Calculated properties

isolated Pt⁰–Pt⁰ atom pair, lowest state found, head-on (180° c.m. scattering), c.m. energies by scalar-relativistic MP2 (remark: not checked against measurements) → closest-approach distance at 300 eV 1.020 Å
methylated a-SiO2 (SiOCH model) with 2.8 Si-CH3 and 1.4 OH per nm², RuO4 adsorbed on a full inhibitor layer of acetic acid (bound by AcOH + OH* → C2H3O2* + H2O; 0.7 per nm²), slab cell with a surface area of 1.45 nm² by transition-state theory on ωB97M-V//r2SCAN+rVV10 (remark: not checked against measurements; one patch of a glass that a learned potential made; the slab may have a lower form; with estimated vibrations) → Arrhenius E_des for intact molecular desorption at 250 °C 0.48 eV, 150 °C rate constant for desorption as the intact molecule, as log10(k/s⁻¹) 9.6, 250 °C rate constant for desorption as the intact molecule, as log10(k/s⁻¹) 10.8, 350 °C rate constant for desorption as the intact molecule, as log10(k/s⁻¹) 11.5
In/Nb co-substituted Pca2₁ ZrO2 (In on 6.25% of cation sites, Nb on 6.25% of cation sites), σ = 0, single SQS configuration, Zr28In2Nb2O64 by DFT-r2SCAN → mean static relative permittivity at constant strain 26.5, clamped static relative permittivity along a (long axis) 22.1, ε_22^S (static) 28.8, clamped static relative permittivity along the polar axis c 28.6
the reaction HCOOH* → CHOH* + O* on Rh(111) precovered with 6.0 CO per nm², 1.01 nm² cell by harmonic transition-state theory on r2SCAN+rVV10//rev-vdW-DF2 (remark: the same calculation in rev-vdW-DF2 missed its lab check on clean surfaces' barriers; the slab's lower magnetic state isn't used) → log10 of the forward rate coefficient in s⁻¹ at 200 °C -2.2, log10 of the forward rate coefficient in s⁻¹ at 300 °C 0.1, log10 of the forward rate coefficient in s⁻¹ at 400 °C 1.8, log10 k_b (s⁻¹ per site, unit coverages) at 300 °C 5.6, base-10 logarithm of the reaction probability per incident gas molecule at 300 °C, if not blocked by the layer -5.9
Si(110) with a full top-site H termination (one H per top Si atom) after adsorbing 2.4 HCl per nm², A = 1.25 nm² per surface cell by r2SCAN+rVV10 (remark: a rebuilt layer, which a real surface needn't reach; this method missed its lab check on level shifts) → shift of the vacuum level from the unmodified surface, relative to the potential deep in the slab 0.33 eV
the reaction dmpd* + O* → CH3C(CH2)CC(CH2)CH3* + OH* on Ru(10-11), dmpd: 2,4-dimethylpentadienyl by harmonic transition-state theory on r2SCAN+rVV10//rev-vdW-DF2 (remark: the same calculation in rev-vdW-DF2 missed its lab check on barriers) → 200 °C forward rate constant per site at unit coverages, log10(k/s⁻¹) -1.2, 300 °C forward rate constant per site at unit coverages, log10(k/s⁻¹) 1.3, 400 °C forward rate constant per site at unit coverages, log10(k/s⁻¹) 3.2, log10 k_b (s⁻¹ per site, unit coverages) at 300 °C 2.0
gas-phase dissociative electron attachment e⁻ + Mg(OH)(OEt) → Mg(OH)⁻ + OEt by CCSD(T)//ωB97X-D3(BJ) (remark: not checked against measurements; a structure keeps a stray imaginary mode) → thermochemical reaction threshold ΔE(0 K) 3.00 eV
In-Ga-Zn oxide (amorphous, 1:1:4 metal atomic ratio), O atom (bonded to 1 In and 3 Zn; to 3 Zn without the defect; 2.53 Å from the defect) at interstitial H (charge -1; as H on metal; nearest metals Zn at 1.6 Å, Zn at 1.9 Å, Zn at 2.6 Å, Zn at 2.8 Å and Zn at 2.9 Å) by DFT-r2SCAN (remark: such values missed their lab check; a learned potential made the glass; usually not the lowest form at this charge; includes a lasting rearrangement of the glass) → C_Q(¹⁷O) -3.03 MHz, η (EFG) 0.10
unterminated a-InGaZnO4 slab, etch step *ZnF + HF(g) → *ZnF-F + H (on 1 O) (HF splitting its H-F bond; once the site has reacted with 1 HF), at a site with one Zn that starts bonded to F at 1.96, O at 1.96, O at 1.98 and O at 2.04 Å, 1.16 nm² cell by r2SCAN+rVV10 (remark: not checked against measurements; one patch of a glass that a learned potential made; the reference surface relaxed to a lower form) → E_ads of the reactant (negative if bound) -0.96 eV, product energy relative to the separated reactants -0.90 eV
alpha-Al2O3 (space group R-3c), Cu substitutional on Al, charge -1, spin 1/2, about C1 symmetry, nucleus: O with 3 Al at 1.83 to 1.94 Å and 1 Cu at 1.92 Å, 1.92 Å from the atom with the most spin, mean of 2 alike by DD-PBE0 on HSE06 geometries → isotropic ¹⁷O hyperfine constant A_iso -41.7 MHz, anisotropic part b of the ¹⁷O hyperfine interaction (A∥ = a_iso + 2b) -11.3 MHz, C_Q(¹⁷O) 2.35 MHz, site spin magnetisation (Voronoi-cell integration) 0.058 electrons
hydrogenated a-C containing 36 atom % H (C96H54 supercell), one CO2 molecule, passing through the 21-membered carbon ring at one cell's bottleneck, centered 1.52 Å from the nearest atom of the glass before gas insertion, closest approach O to H 1.83 Å by r2SCAN+rVV10 (remark: the glass is a bond-switching model; for the intact gas, which may also react with the glass) → length of the diffusive jump over the energy barrier 5.6 Å, net displacement of the most displaced host atom in the barrier-crossing event 0.6 Å, E_m of that single hop from its higher-energy site (coarser settings) 0.27 eV, diffusion barrier of that individual hop from its more stable site, with coarser settings 1.93 eV
surface reaction MoO2F2_ads → MoO2F_ads + F_ads on single-crystal Mo(321) by rev-vdW-DF2 (remark: this method puts whole depositions too far uphill) → surface reaction energy ΔE, each adsorbate in its own cell -0.66 eV
polar orthorhombic (Pca21) Hf0.5Zr0.5O2 with Gd on 6.25% of the cation sites and compensating vacancies on 1.56% of the O sites, (001) film at -3% biaxial strain, one quasi-random Hf15Zr15Gd2O63 cell, uniform polarization reversal with oxygen crossing the cation planes, through Pbcm by DFT (LDA) (remark: not checked against measurements) → switching barrier E_b 108.8 meV per formula unit, total energy change on polarization reversal with the dopant configuration frozen 2.0 meV per formula unit, c-axis spontaneous polarization, half the polarization change on switching 66.5 μC cm⁻²
Si–Si oxidation in SiH(SiH3)F–SiH3 (Si cluster model) by CH3COOOH(aq), extra explicit H2O: 3, etchant: 1 mol/L, reaction type: multistep oxidation by ωB97M-V/C-PCM//B3LYP-D4 (remark: this method missed its lab check) → activation free energy at 25 °C (largest rise from the reactants or any earlier minimum) 90.4 kJ/mol, lg(k/s⁻¹) per bond from Eyring theory at 25 °C and c(etchant) = 1 mol/L -3.0
InN, Sb substitutional on In, charge state +2 by DFT-PBEsol (remark: the host's gap nearly or wholly closes in this functional) → on-site force constant of Sb along the softest direction 24.5 eV/Å², on-site force constant of Sb along the intermediate principal axis 25.6 eV/Å², on-site force constant of Sb along the stiffest direction 25.6 eV/Å²
SiC (space group P63mc), Ge on Si's site at the single Shockley stacking fault (4,2) on (0001), 6H polytype, Zhdanov numbers counted towards the Si face, charge 0 by DFT-r2SCAN → QTAIM charge of Ge in the site adjacent to the fault plane 1.55 e, distance between germanium and its closest atom, for Ge on the site nearest the fault plane 1.953 Å, Bader charge on Ge in the bulk-like region far from the fault 1.54 e, distance between Ge and its closest neighboring atom, far from the fault 1.955 Å, relaxation volume far from the fault 3.0 Å^3
GaAs, vacancy on the As sublattice, charge state +3, free-carrier scattering neglected, defect concentration 1 × 10²⁰ cm⁻³, T = 300 K, RTA by PBEsol (partly with r2SCAN force constants) + T-matrix and Boltzmann transport (remark: the same calculation in r2SCAN missed its lab check on dopants that give free carriers; the defect's scattering is probably a little low; a lower structure may have been missed; this charge state may not be the stable one) → phonon frequency f_50 at 50% of the accumulated κ_ph 1.1 THz, phonon mean-free-path threshold below which 50% of heat conduction occurs 160 nm
Be-substituted polar orthorhombic ZrO2 with Be on 3.12% of cation sites and 1.56% of the O sites vacant to compensate it, (111) layer biaxially strained by 0%, one Zr31BeO63 quasirandom cell, no configurational averaging by DFT (LDA) (remark: not checked against measurements) → a lattice parameter 5.213 Å, lattice constant b 5.032 Å, c 5.013 Å
aqueous conversion of [Fe(NH3)3(OH)(H2O)]⁺ (trigonal bipyramidal, quintet) to [Fe(NH3)3(OH)]⁺ (tetrahedral, quintet), equation balanced using liquid H2O by r2SCAN-D4/SMD//B3LYP-D4 with no outer waters (remark: not checked against measurements) → standard-state Gibbs free energy change (25 °C) 1.6 kJ/mol
gaseous ZrF4(NHMe2)⁻, doublet, anion of: (dimethylamine)tetrafluorozirconium by ωB97X-D3(BJ) (remark: the ion is at best metastable) → shortest center-to-ligand Zr-F distance 1.989 Å, maximum Zr–F distance (central atom to ligand) 2.050 Å, r(Zr-N) 2.479 Å, smallest F–Zr–F bond angle 94 deg, largest ∠F–Zr–F 160 deg, narrowest F–Zr–N angle 71 deg
zinc blende GeSi, interstitial W, ordered model, charge q = 0, n_def = 1×10²⁰ cm⁻³ by HSE06 (partly with r2SCAN force constants) + T-matrix and Boltzmann transport (remark: the same calculation in r2SCAN missed its lab check; from a small supercell, whose images affect the defect strongly; the real, disordered material conducts heat much less well) → average rate of phonon scattering by defects at 0.5 THz from bond-stiffness changes alone 0.0090 ns⁻¹, average rate of phonon scattering by defects at 1 THz from bond-stiffness changes alone 0.18 ns⁻¹, average rate of phonon scattering by defects at 1.5 THz from bond-stiffness changes alone 1.4 ns⁻¹, average rate of phonon scattering by defects at 2 THz from bond-stiffness changes alone 14 ns⁻¹, average rate of phonon scattering by defects at 3 THz from bond-stiffness changes alone 120 ns⁻¹, average rate of phonon scattering by defects at 4 THz from bond-stiffness changes alone 120 ns⁻¹
wurtzite GaN with 8.33% Zn and 4.17% Ta on the cation sublattice, zero external stress, random alloy modelled by one Ga42Zn4Ta2N48 SQS, no domain walls by DFT (LDA) (remark: not checked against measurements) → piezoelectric coefficient e33 0.89 C/m², piezoelectric coefficient e31 -0.45 C/m², piezoelectric coefficient e15 -0.30 C/m², e31,f -0.70 C/m²
bimolecular oxidative-addition reaction between Co(CH2CHCH2)(CO)2(g) and Si2H6(g) producing Co(CH2CHCH2)(SiH3)2(CO)2(g) by transition-state theory with Eckart tunneling on PW6B95-D3(BJ)//ωB97X-D3(BJ) (remark: the same calculation in ωB97M-V missed its lab check on rates; may be far slower at low pressure) → log₁₀ of the rate coefficient in cm³ molecule⁻¹ s⁻¹ at 100 °C in the high-pressure limit -19.0, log₁₀ of the rate coefficient in cm³ molecule⁻¹ s⁻¹ at 200 °C in the high-pressure limit -18.1, log₁₀ of the rate coefficient in cm³ molecule⁻¹ s⁻¹ at 300 °C in the high-pressure limit -17.5, log₁₀ of the rate coefficient in cm³ molecule⁻¹ s⁻¹ at 400 °C in the high-pressure limit -17.0
free-standing wz-ZnO(11-20) (bulk space group P6_3mc, thickness of 3 cation layers), adsorbate-free by r2SCAN+rVV10 (remark: the same calculation in HSE06 missed its lab check; the k-mesh can miss a band edge) → IP (bulk VBM, average of both sides) 5.91 eV
gaseous GeOF2, name: difluorooxogermanium by ωB97M-V//ωB97X-D3(BJ) → vertical IE 11.87 eV
Y-substituted polar orthorhombic ZrO2 with Y on 6.25% of cation sites and 1.56% of the O sites vacant to compensate it, zero external stress, single Zr30Y2O63 SQS cell, concerted ferroelectric switching by O migration across the cation layers via Pbcm by r2SCAN+rVV10 (remark: this method missed its lab check; real films switch at far lower fields) → ideal coercive field from the steepest point of the switching energy profile, forward 15.3 MV/cm, ideal coercive field from the steepest point of the switching energy profile, backward 14.1 MV/cm
clean (111) surface of bixbyite In2O3, reaction In* + Ga(CH3)3(g) → [1 Ga in In's place]* + In(CH3)3(g) at a top In atom (originally bonded to 5 O), A = 1.78 nm² per surface cell by r2SCAN+rVV10 (remark: not checked against measurements) → ΔE_conv 0.69 eV
amorphous Ga-Zn-O with Ga:Zn = 1:5, O atom (bonded to 1 Ga and 3 Zn; 3.81 Å from the defect) at interstitial H (charge -1; as a hydroxyl; nearest metals Zn at 2.3 Å, Zn at 2.4 Å, Ga at 2.5 Å, Zn at 2.5 Å and Zn at 2.6 Å) by DFT-r2SCAN (remark: not checked against measurements; a learned potential made the glass; it may ionize in a larger cell; metals trap two of the electrons, and in HSE06 such forms are almost never as stable as charge +1; includes a lasting rearrangement of the glass; without the cell's charged background, about 0.2 eV higher per unit of positive charge; with the core hole its sign may differ) → initial-state ΔBE(O 1s) vs. the O mean in the defect-free film 0.75 eV, initial-state O 1s core-level binding energy shift relative to the same atom in the defect-free structure 0.21 eV
reaction Ni(dmap)* + H* → Ni* + Hdmap* on Ni-terminated δ-Ni2Si(100) (axes b < a < c), Hdmap: 1-dimethylamino-2-propanol, dmap: 1-dimethylamino-2-propoxide by rev-vdW-DF2 (remark: the saddle is only one stage's, and another may be higher; DFT didn't follow the whole path) → transition-state Ni–N bond length for the bond being broken 2.06 Å, transition-state O–H distance for the bond being formed 1.57 Å, magnitude of the imaginary frequency at the transition state in the rigid-slab approximation 669 cm^-1, net Bader charge on the adsorbate in the activated complex -0.32 e, ZPVE correction to the forward barrier height -0.06 eV
wurtzite GaN with Sr on 12.5% of the cation sites and Sn on 12.5% of the cation sites, stress-free, one quasi-random Ga36Sr6Sn6N48 cell by r2SCAN+rVV10 (remark: the gap is narrow, which makes responses unsure) → average Z*_Born(Ga) for directions perpendicular to c 2.71 e, average Born effective charge of Ga along the c axis 2.79 e, average Z*_Born(Sn) for directions perpendicular to c 3.27 e, average Born effective charge of Sn along the c axis 3.41 e, average Z*_Born(Sr) for directions perpendicular to c 2.26 e, average Born effective charge of Sr along the c axis 2.27 e
aqueous conversion of [GaF4(H2O)2]⁻ (octahedral, singlet) to [GaF4]⁻ (tetrahedral, singlet), equation balanced using liquid H2O by ωB97M-V/SMD//B3LYP-D4 with no outer waters (remark: not checked against measurements) → standard-state Gibbs free energy change (25 °C) -16.4 kJ/mol
Y2Ni12As7 (space group P-6), r2SCAN structure by r2SCAN+SOC + Boltzmann transport with a constant mean free path (remark: not checked against measurements) → transverse orbital magnetoresistance ratio averaged over three axes for field times mean free path of 100 T nm 2.2 %, transverse orbital magnetoresistance ratio averaged over three axes for field times mean free path of 1000 T nm 76 %, relative resistivity change from orbital motion in a longitudinal magnetic field, averaged over three axes at Bℓ = 100 T nm 1.1 %, relative resistivity change from orbital motion in a longitudinal magnetic field, averaged over three axes at Bℓ = 1000 T nm 22 %